Calculated properties

Ga5N3P2 [R-3m]
functional: r²SCAN
remark: without LO-TO splitting
ω_max(Γ): 521 cm^-1

Au2 Ga1 Ni1 [Pmmm]
functional: PBEsol
remark: without LO-TO splitting
ω_max(Γ): 193 cm^-1

K2CaGeO4 [I-4]
functional: SevenNet-l3i5 (machine-learned potential)
remark: without LO-TO splitting
ω_max(Γ): 697 cm^-1

Ag2GaBS4 [I-4]
functional: PET-OMat-S (machine-learned potential)
remark: without LO-TO splitting
ω_max(Γ): 590 cm^-1

Cd1 Mg2 Se6 Zn3 [P3m1]
functional: r²SCAN
remark: without LO-TO splitting
ω_max(Γ): 332 cm^-1

Ba2SiGeO6 [Fm-3m]
functional: PBEsol
remark: without LO-TO splitting
ω_max(Γ): 678 cm^-1

MoSi2-type FeAl2
functional: PBEsol
remark: without LO-TO splitting
ω_max(Γ): 468 cm^-1

Ba2 C1 Cl2 N2 [C2/m]
functional: PBEsol
remark: without LO-TO splitting
ω_max(Γ): 2018 cm^-1

Al4S4TeSe [Cm], -4.5% biaxial strain in the (100) plane
functional: r²SCAN+D3(BJ)
remark: without LO-TO splitting
ω_max(Γ): 544 cm^-1

Cd2Zn2SeTe3 [Cm], on the lattice of Mg2Zn2SeTe3
functional: PBEsol
remark: without LO-TO splitting
ω_max(Γ): 191 cm^-1

Ge1 Sc1 Te3 [P-31m]
functional: rev-vdW-DF2
remark: without LO-TO splitting
ω_max(Γ): 274 cm^-1

BaPt4Ga [F-43m]
functional: PET-OMat-S (machine-learned potential)
remark: without LO-TO splitting
ω_max(Γ): 184 cm^-1

ordered Cd0.6Hg0.4Te [R3m]
functional: PET-MAD-S 1.6+D3(BJ) (machine-learned potential)
remark: without LO-TO splitting
ω_max(Γ): 158 cm^-1

NbNiAg [P63/mmc]
functional: PBEsol
remark: without LO-TO splitting
ω_max(Γ): 248 cm^-1

Ca8N2Sb2TeSe [Amm2]
functional: r²SCAN
remark: without LO-TO splitting
ω_max(Γ): 472 cm^-1

Ca1 O6 Si1 Te1 [P312]
functional: r²SCAN
remark: without LO-TO splitting
ω_max(Γ): 755 cm^-1

Al1 Fe1 La2 O6 [I4/m], (001) plane strained biaxially by +3%, remaining dimensions unchanged
functional: HISS
remark: not the ground state; without LO-TO splitting
ω_max(Γ): 727 cm^-1

Ca1 Li1 Sb1 [P4/nmm]
functional: PBEsol
remark: without LO-TO splitting
ω_max(Γ): 376 cm^-1

Mn2 P2 Sr1 [P-3m1], same cell size and shape as CaMn2P2
functional: PBEsol
remark: without LO-TO splitting
ω_max(Γ): 438 cm^-1

Sr4S3Se [P4/mmm], at 0.5 GPa
functional: r²SCAN
remark: without LO-TO splitting
ω_max(Γ): 247 cm^-1

As3 B1 In4 Sb2 [Cm]
functional: r²SCAN
remark: without LO-TO splitting
ω_max(Γ): 562 cm^-1

SrHfIrAl [F-43m]
functional: PBEsol
remark: without LO-TO splitting
ω_max(Γ): 268 cm^-1

ordered Cd0.25Hg0.25Zn0.5Te [Cm], +2% strain along the [100] axis, no transverse cell relaxation
functional: PET-OMat-S (machine-learned potential)
remark: without LO-TO splitting
ω_max(Γ): 158 cm^-1

Al1 Be1 Ga1 Se4 [I-4], under biaxial strain of -0.8% in the (001) plane
functional: r²SCAN
remark: without LO-TO splitting
ω_max(Γ): 478 cm^-1

phi-AgIn2 [I4/mcm], under biaxial strain of -4.5% in the (110) plane
functional: HISS
remark: without LO-TO splitting
ω_max(Γ): 228 cm^-1

hcp Ru [P63/mmc], +2% uniaxial strain along [1-100]
functional: PBEsol
remark: without LO-TO splitting
ω_max(Γ): 266 cm^-1

Au2 Mg1 S1 Se3 Si1 [Cm]
functional: MACE-MPA-0 (machine-learned potential)
remark: without LO-TO splitting
ω_max(Γ): 378 cm^-1

ordered Cd0.6Hg0.4S0.8Te0.2 [R3m]
functional: PET-OMat-S+D3(BJ) (machine-learned potential)
remark: without LO-TO splitting
ω_max(Γ): 285 cm^-1

I4 In1 Na1 Rb2 [P2/m]
functional: PET-MAD-S 1.6 (machine-learned potential)
remark: without LO-TO splitting
ω_max(Γ): 117 cm^-1

Ag1 Li1 Pt1 Sn1 [F-43m]
functional: PET-OMAD-S (machine-learned potential)
remark: without LO-TO splitting
ω_max(Γ): 326 cm^-1

Li2TlGaTe4 [I-4]
functional: r²SCAN
remark: without LO-TO splitting
ω_max(Γ): 329 cm^-1

Ni6Ga4AlTl [I4/mmm]
functional: HSE06
remark: without LO-TO splitting
ω_max(Γ): 242 cm^-1